crystal, system, functional, remark, average Born effective charge of Al along the a axis [e], average Born effective charge of Al along the b axis [e], mean Al Born charge Z* parallel to the c axis [e], average Born effective charge of Ti along the a axis [e], average Born effective charge of Ti along the b axis [e], mean Ti Born charge Z* parallel to the c axis [e]
perovskite-type BaTiO3 in which yttrium replaces 6 of the barium atoms and aluminum replaces 6 of the titanium atoms in 8 formula units, "disorder modeled by one SQS, zero external stress, Cc space group, a ≤ b ≤ c in pseudocubic notation", PBEsol on r2SCAN+rVV10 geometries, not checked against measurements, 2.94, 3.24, 3.24, 6.61, 5.17, 5.17